Computed values

At the rev-vdW-DF2 level, the band of the C-H stretch of CH2 bonded to C and N (the higher in wavenumber of 2 such; 7 modes per cell) at the reacting site after the step O-H* + Hf(NEt2)4 → O-Hf(NEt2)3* + HNEt2 on hydroxylated α-cristobalite SiO₂(101) (single silanols, 4.9 OH/nm²) (cell area 1.6 nm²) (remark: such values missed their lab check in r2SCAN+rVV10; the product may have lower forms) shows an intensity-weighted ⟨ν̃_harm⟩ of 2889 cm⁻¹.